{"compound": "3C-SiC", "system": "Y_Si, charge state +1, 2 unpaired electrons, free-carrier scattering neglected", "method": "HSE06 (partly with r²SCAN force constants) + T-matrix and Boltzmann transport", "remark": "the same calculation in r2SCAN missed its lab check on dopants that give free carriers; the defect's scattering is probably a little low; leaves out scattering by the defect's spin or reorientation; may not be converged in the phonon mesh; from a small supercell, whose images affect the defect strongly", "lattice thermal conductivity (LTC) with 1 × 10^17 defects/cm^3 at T = 300 K [W m-1 K-1]": 536, "phonon thermal conductivity at 300 K and a defect density of 1 × 10¹⁸ cm⁻³ [W m-1 K-1]": 503, "lattice thermal conductivity κl (300 K, 1e19 defects/cm³) [W m-1 K-1]": 380, "lattice contribution to the thermal conductivity at 300 K with 1 × 10²⁰ defects per cm³ [W m-1 K-1]": 171}